| formula | symmetry | functional | optical reflectivity R at 450 nm [%] | optical reflectivity R at 550 nm [%] | optical reflectivity R at 633 nm [%] | optical reflectivity R at 650 nm [%] |
|---|---|---|---|---|---|---|
| intermetallic Ca2Pt4InAl3 | #115 | r2SCAN meta-GGA | 59 | 66 | 68 | 69 |
| intermetallic Ti5In | #189 | r2SCAN meta-GGA | 54 | 55 | 57 | 58 |
| intermetallic MgAu2ZnGa | #156 | r2SCAN meta-GGA | 61 | 54 | 56 | 56 |
| lanthanum zinc silicide La3Zn4Si4 | #71 | r2SCAN meta-GGA | 51 | 50 | 48 | 48 |
| SrMg9Al2 | I41/amd | r2SCAN meta-GGA | 82 | 80 | 78 | 78 |
| Pd2PtZn2 | Cmmm | r2SCAN meta-GGA | 52 | 57 | 59 | 59 |
| intermetallic LaPt4Al6 | #187 | r2SCAN meta-GGA | 47 | 54 | 58 | 59 |
| intermetallic CaMgPtGa | #12 | r2SCAN meta-GGA | 56 | 54 | 61 | 63 |
| intermetallic AcMg2Ag | #63 | r2SCAN meta-GGA | 63 | 69 | 68 | 68 |
| intermetallic LaMg4Zn8 | #139 | r2SCAN meta-GGA | 74 | 76 | 74 | 74 |
| palladium arsenide Pd2As | #38 | r2SCAN meta-GGA | 45 | 51 | 59 | 61 |
| intermetallic Ca2MgPt2Al3 | #8 | r2SCAN meta-GGA | 46 | 48 | 61 | 63 |
| intermetallic HfAu3 | #59 | r2SCAN meta-GGA | 46 | 49 | 54 | 55 |
| palladium indium antimonide PdInSb | #216 | r2SCAN meta-GGA | 62 | 59 | 54 | 52 |
| intermetallic Li2Ag4InGa | #123 | r2SCAN meta-GGA | 30 | 82 | 91 | 92 |
| barium copper antimonide BaCu3Sb2 | #12 | r2SCAN meta-GGA | 44 | 41 | 43 | 43 |